{"formula": "amorphous InZnO_x (In/Zn = 1/2)", "case": "Zn atom (bonded to 4 O; 2.73 Å from the defect) at an O vacancy (charge 0; the missing O was bonded to 1 In and 3 Zn; nearest metals Zn at 1.7 Å, Zn at 1.8 Å, In at 2.2 Å, Zn at 2.7 Å and In at 3.0 Å)", "xc": "HSE06 on r2SCAN geometries", "remark": "such values missed their lab check; a learned potential made the glass; it may ionize in a larger cell; includes a lasting rearrangement of the glass", "quadrupole coupling C_Q of ⁶⁷Zn [MHz]": 20.9}